Calculated properties

Compound; Symmetry; Case; Theory; Remark; Result; measured
Pt2NiAg; -; film with its surfaces parallel to the (11-20) planes, about 8 Å thick, with Zn for the outermost Ag; HSE06; -; magnetization M 0.45 Bohr magnetons per atom; -
TiVMoCo; F-43m; -; MACE-MPA-0 (machine-learned potential); -; "polycrystalline shear modulus in the Voigt-Reuss-Hill approximation 72.97 GPa; Hill-averaged Young's modulus 194.5 GPa; elastic modulus C11 321.3 GPa; elastic modulus C12 130.3 GPa; elastic modulus C44 60.89 GPa; Hill-averaged Poisson ratio 0.333"; -
NbWMo2Si8; I4/mmm, #139; neutral silicon vacancy (V_Si) (next to 1 Mo, 2 Nb, 5 Si and 2 W), 24-atom cell; LDA; -; density of states within about 0.4 eV of the Fermi energy 0.407 states/eV per atom; -
BaTi2Nb2O6; P4/mmm, #123; -; r2SCAN; -; "unit cell dimension a 4.106 Å; lattice parameter c 8.195 Å"; -
cubic perovskite BaNbO3; -; germanium-on-niobium substitution (Ge_Nb), 12.5% Ge; OFR2; -; density of states within about 0.4 eV of the Fermi energy 0.276 states/eV per atom; -
ZrI2; -; atomically thin sheet; PBEsol; -; E_vac − E_CBM 3.68 eV; -
TaIrCu4; F-43m; neutral Ta vacancy, 24-atom cell; PBEsol; -; density of states within about 0.4 eV of the Fermi energy 0.558 states/eV per atom; -
Sr2NiWO6; I4/m; Cu substituting for Ni, 1 in 4; r2SCAN; doubtful: the cell's symmetry or starting geometry may have kept it from a lower structure; "unit cell dimension a 5.588 Å; lattice parameter c 7.891 Å"; -
Ca2SnO4; Imma, #74; -; GW (G₀W₀@r2SCAN); -; "calculated largest E_g near the Fermi energy 3.962 eV; calculated E_gap (HOMO-LUMO) 3.962 eV"; Ca2SnO4 (Pbam): band gap 5.05 eV
WC-type ZrSe; -; neutral hydrogen at an interstitial site (H_i), 54-atom cell, Se-rich; BEEF-vdW; doubtful: it includes the strain energy of another functional's geometry; ΔE_f -0.10 eV; -
BaP2O4H4; Ccce, #68; nitrogen-on-oxygen substitution (N_O), 1 in 16; r2SCAN0; doubtful; calculated largest E_g near the Fermi energy 3.928 eV; -
Nb3Ru3GeSi2; P-62m, #189; -; r2SCAN; -; cell volume per atom 15.0 Å³ per atom; -
HfTiMoNi; F-43m; (110) surface, 8.8 Å film; HISS; -; WF 4.34 eV; -
Pd2TeSe6; P-31m; (11-20) surface, 6.7 Å film; HSE06; -; E_vac − E_CBM 4.68 eV; -
Ru9Ir7; P3m1, #156; -; r2SCAN; -; density of states within about 0.4 eV of the Fermi energy 0.893 states/eV per atom; -
In5AlP2As4; P3m1; -; HSE06; -; "calculated largest E_g near the Fermi energy 0.872 eV; calculated E_gap (HOMO-LUMO) 0.872 eV"; -